Simulation summary

Within r2SCAN on r2SCAN+rVV10 geometries, a C atom (in C3H9O3Si; bonded to 3 H and Si; one of 2 alike) of the adsorbed product of the step O-SiMe3* + O3 → O-SiMe2(OOOMe)* (earlier: SiMe3(NMe2) binds at O-H and loses NMe2 as HNMe2) on α-cristobalite SiO2(101) surface with 4.9 single silanol groups per nm² (coverage 0.61 per nm²) (remark: the product may have lower forms) is found to have an atoms-in-molecules (AIM) charge on C in the ground state of -0.84 e, a Bader atomic charge q(C) in the core-hole final state, hole charge counted of -1.43 e, a change in adsorbate Bader electron population from the ground state to the core-hole state (overestimates electron transfer) of 0.08 and a range of initial-state C 1s core-level shifts among like atoms (max − min) of 0.15 eV.